DFT results

DD-r2SCAN gives N replacing O (N_O) in bixbyite indium(III) oxide (μ_tot(q = 0) = 1 μB, μ_tot(q = -1) = 0 μB) (remark: the host also self-traps holes; such barriers missed their lab check, and real ones can be far lower) a classical barrier to hole trapping by the defect in charge state -1, from configuration-coordinate curves of 1.05 eV and a Marcus activation energy for hole capture by the defect in charge state -1 of 0.46 eV.
HISS predicts that Mg replacing Al (Mg_Al) in rhombohedral LAO (μ_tot(q = 0) = 1 μB, μ_tot(q = -1) = 0 μB) (remark: such barriers missed their lab check, and real ones can be far lower) has a classical barrier for electron capture at charge state 0 (configuration-coordinate diagram) of 1.57 eV.
DD-r2SCAN predicts that Ag replacing Ti (Ag_Ti) in tetragonal STO [#140] (μ_tot(q = -1) = 2 μB, μ_tot(q = -2) = 1 μB) (remark: depends on the cell's size; may include a distortion of the host itself; from an extrapolated curve; such barriers missed their lab check, and real ones can be far lower) has a classical barrier for electron capture at charge state -1 (configuration-coordinate diagram) of 0.23 eV.
r2SCAN predicts that antisite P on the In sublattice (P_In) in zinc-blende indium(III) phosphide (μ_tot(q = +2) = 0 μB, μ_tot(q = +1) = 1 μB) (remark: from an extrapolated curve; such barriers missed their lab check, and real ones can be far lower) has a classical barrier for electron capture at charge state +2 (configuration-coordinate diagram) of 0.02 eV and a classical barrier to hole trapping by the defect in charge state +1, from configuration-coordinate curves of 0.04 eV.
r2SCAN gives a substitutional As impurity neighboring a Ni interstitial defect (As_Si–Ni_i) in c-silicon (μ_tot(q = +1) = 0 μB, μ_tot(q = 0) = 1 μB) (remark: the pair isn't bound at some charges; depends on the cell's size; from an extrapolated curve; such barriers missed their lab check, and real ones can be far lower) a classical barrier for electron capture at charge state +1 (configuration-coordinate diagram) of 0.02 eV.
HSE06 gives Cd replacing Ga neighboring Cd replacing Ga (Cd_Ga–Cd_Ga) in wurtzite gallium(III) nitride (μ_tot(q = +1) = 3 μB, μ_tot(q = 0) = 2 μB) (remark: the spin is unsure; such barriers missed their lab check, and real ones can be far lower) a classical barrier to hole trapping by the defect in charge state 0, from configuration-coordinate curves of 0.05 eV.
r2SCAN predicts that S replacing C neighboring a C vacancy (S_C–V_C) in 4H-silicon carbide [#186] (on a hexagonal C lattice site and a quasi-cubic C lattice site, respectively, total spin moment 1 μB in the +3 charge state and 0 μB in the +2 charge state) (remark: the pair isn't bound at some charges; from an extrapolated curve; such barriers missed their lab check, and real ones can be far lower) has a classical barrier for electron capture at charge state +3 (configuration-coordinate diagram) of 2.39 eV.
HISS gives C replacing O neighboring an O vacancy (C_O–V_O) in beta-gallium(III) oxide [#12] (first O site 4-coordinate by Ga, mean 2.01 Å, second O site 3-coordinate by Ga, mean 1.87 Å, spin-only moments 1 μB (charge +3) and 0 μB (charge +2)) (remark: one charge is never the lowest (negative U); the pair isn't bound at some charges; such barriers missed their lab check, and real ones can be far lower) a classical barrier for electron capture at charge state +3 (configuration-coordinate diagram) of 0.92 eV and a Marcus-theory energy barrier to electron capture, initial charge +3 of 0.93 eV.
DD-r2SCAN gives Ti on Si's site next to a vacancy of N in β-Si3N4 [P63/m] (on the N site with 3 Si neighbours at a mean 1.74 Å, net spin 0 μB at charge -1 and 1 μB at charge -2, in a metastable form at charge -1) (remark: such barriers missed their lab check, and real ones can be far lower) a classical barrier for electron capture at charge state -1 (configuration-coordinate diagram) of 1.96 eV and a Marcus-theory energy barrier to electron capture, initial charge -1 of 1.71 eV.
r2SCAN predicts that Mg replacing Ti (Mg_Ti) in anatase titania (μ_tot(q = +2) = 2 μB, μ_tot(q = +1) = 1 μB) (remark: the same atoms are lower as another defect; one charge would lose its carrier to a band; from an extrapolated curve; such barriers missed their lab check, and real ones can be far lower) has a classical barrier for electron capture at charge state +2 (configuration-coordinate diagram) of 0.47 eV and a Marcus-theory energy barrier to electron capture, initial charge +2 of 0.73 eV.
HISS predicts that Li replacing Zn neighboring a F interstitial defect (Li_Zn–F_i) in IGZO [#10] (ordered cations, spin moment of 2 μB in the 0 charge state and 1 μB in the -1 charge state) (remark: the same atoms are lower as another defect; from an extrapolated curve; such barriers missed their lab check, and real ones can be far lower) has a classical barrier for electron capture at charge state 0 (configuration-coordinate diagram) of 0.09 eV and a classical barrier to hole trapping by the defect in charge state -1, from configuration-coordinate curves of 0.00 eV.
HSE06 gives B on Si's site next to a vacancy of Si in zinc-blende SiGe [F-43m] (an ordered alloy, net spin 1 μB at charge 0 and 2 μB at charge -1) (remark: the spin is unsure; from an extrapolated curve; such barriers missed their lab check, and real ones can be far lower) a classical barrier for electron capture at charge state 0 (configuration-coordinate diagram) of 0.50 eV.